Computed values

Task: estimate the HSE06-D3(BJ)//r2SCAN+rVV10 with a ωB97M-V cluster correction result for the etch step (*O)(*Si)(*SiCl)SiCl + Cl2(g) → (*O)(*Si)SiCl2 + *SiCl2 (Cl2 breaking the Si-Si dimer bond; O inserted in one of its back bonds) on (100) silicon with a 2×1 dimer reconstruction and every dimer atom singly Cl-terminated (1.18 nm² cell) (remark: not checked against measurements).
Answer: adsorption energy before reaction (negative if bound) -0.19 eV

Q: What does HSE06-D3(BJ)//r2SCAN+rVV10 with a CCSD(T) cluster correction give for the etch step (*O)2SiF2 + H(g) → (*O)SiHF2 + *O• (H• breaking the Si-O back bond, from the Si side; once the site has reacted with 1 HF) on silanol-terminated alpha-cristobalite SiO2 (101) surface, 4.9 OH nm⁻², all single silanols (1.63 nm² cell) (remark: not checked against measurements)?
A: The adsorption energy before reaction (negative if bound) is -0.03 eV and the reaction energy (from the separated reactants to the product) is 1.96 eV.